formula, space group, functional, result
Ga₂Se₅, I4/m, r2SCAN+rVV10, root-mean-square displacement of Ga along one axis at 298 K 0.106 Å; root-mean-square displacement of Se along one axis at 298 K 0.105 Å
6H-RuBaO₃, -, r²SCAN, root-mean-square displacement of Ba along one axis at 298 K 0.082 Å; root-mean-square displacement of Ru along one axis at 298 K 0.056 Å; root-mean-square displacement of O along one axis at 298 K 0.097 Å
InScTe₃, Cmc2₁, r2SCAN+rVV10, root-mean-square displacement of Sc along one axis at 298 K 0.118 Å; root-mean-square displacement of In along one axis at 298 K 0.136 Å; root-mean-square displacement of Te along one axis at 298 K 0.122 Å
ZrHfN₂, P6₃/mmc, r²SCAN, root-mean-square displacement of Hf along one axis at 298 K 0.051 Å; root-mean-square displacement of Zr along one axis at 298 K 0.046 Å; root-mean-square displacement of N along one axis at 298 K 0.058 Å
V₂O₅H₂, C2/m, r2SCAN+U+rVV10, root-mean-square displacement of V along one axis at 298 K 0.089 Å; root-mean-square displacement of O along one axis at 298 K 0.093 Å; root-mean-square displacement of H along one axis at 298 K 0.147 Å
NiCoSi, Pnma, r²SCAN, root-mean-square displacement of Co along one axis at 298 K 0.066 Å; root-mean-square displacement of Ni along one axis at 298 K 0.068 Å; root-mean-square displacement of Si along one axis at 298 K 0.071 Å
MoZrCa₂O₆, P2₁/c, r2SCAN+U, root-mean-square displacement of Ca along one axis at 298 K 0.084 Å; root-mean-square displacement of Zr along one axis at 298 K 0.058 Å; root-mean-square displacement of Mo along one axis at 298 K 0.054 Å; root-mean-square displacement of O along one axis at 298 K 0.082 Å
CoSnO3, R-3, r2SCAN+U, root-mean-square displacement of Co along one axis at 298 K 0.071 Å; root-mean-square displacement of Sn along one axis at 298 K 0.060 Å; root-mean-square displacement of O along one axis at 298 K 0.074 Å
orthorhombic perovskite ZrCaS₃, -, r²SCAN, root-mean-square displacement of Ca along one axis at 298 K 0.117 Å; root-mean-square displacement of Zr along one axis at 298 K 0.089 Å; root-mean-square displacement of S along one axis at 298 K 0.099 Å
Ta₃SBr₇, Cm, r2SCAN+rVV10, root-mean-square displacement of Ta along one axis at 298 K 0.085 Å; root-mean-square displacement of S along one axis at 298 K 0.094 Å; root-mean-square displacement of Br along one axis at 298 K 0.104 Å
Cs₂GeF₆, Fm-3m, r²SCAN, root-mean-square displacement of Cs along one axis at 298 K 0.161 Å; root-mean-square displacement of Ge along one axis at 298 K 0.143 Å; root-mean-square displacement of F along one axis at 298 K 0.176 Å
AlKSiS₄, I-4, r2SCAN+rVV10, root-mean-square displacement of K along one axis at 298 K 0.167 Å; root-mean-square displacement of Al along one axis at 298 K 0.118 Å; root-mean-square displacement of Si along one axis at 298 K 0.119 Å; root-mean-square displacement of S along one axis at 298 K 0.147 Å
AlCa₃As₃, Pnma, r²SCAN, root-mean-square displacement of Ca along one axis at 298 K 0.103 Å; root-mean-square displacement of Al along one axis at 298 K 0.091 Å; root-mean-square displacement of As along one axis at 298 K 0.091 Å
ZnCoCr4O8, F-43m, r2SCAN+U, root-mean-square displacement of Zn along one axis at 298 K 0.070 Å; root-mean-square displacement of Co along one axis at 298 K 0.067 Å; root-mean-square displacement of Cr along one axis at 298 K 0.056 Å; root-mean-square displacement of O along one axis at 298 K 0.066 Å
Ca3Al3TaSi2O14, P321, r²SCAN, root-mean-square displacement of Ca along one axis at 298 K 0.098 Å; root-mean-square displacement of Al along one axis at 298 K 0.074 Å; root-mean-square displacement of Ta along one axis at 298 K 0.066 Å; root-mean-square displacement of Si along one axis at 298 K 0.072 Å; root-mean-square displacement of O along one axis at 298 K 0.093 Å
In₂Ra₃O₅Cl₂, I4/mmm, r²SCAN, root-mean-square displacement of Ra along one axis at 298 K 0.092 Å; root-mean-square displacement of In along one axis at 298 K 0.072 Å; root-mean-square displacement of O along one axis at 298 K 0.108 Å; root-mean-square displacement of Cl along one axis at 298 K 0.115 Å